DFT results

Q: What does rVV10 give for the neutral point defect V_S (site 4 of 4) in Ti3S4Se2 in P3m1 (36-site supercell)?
A: The density of electronic states g(E) within roughly 0.4 eV on either side of the Fermi level is 0.506 states/eV per atom.

Q: What does AM05 give for the point defect Sb_Si in WTi2C2Si in P6_3/mmc (1-in-8 replacement)?
A: The density of electronic states g(E) within roughly 0.4 eV on either side of the Fermi level is 0.481 states/eV per atom.

Task: estimate the GGA-PBEsol result for the neutral point defect V_Bi in Ba2Cu3BiO6 (barium copper bismuth oxide) in P4/mmm (48-site supercell).
Answer: density of electronic states g(E) within roughly 0.4 eV on either side of the Fermi level 0.624 states/eV per atom

Task: estimate the GGA-PBEsol result for the point defect Se_S in rocksalt ScS in Fm-3m (1-in-16 replacement).
Answer: density of electronic states g(E) within roughly 0.4 eV on either side of the Fermi level 0.531 states/eV per atom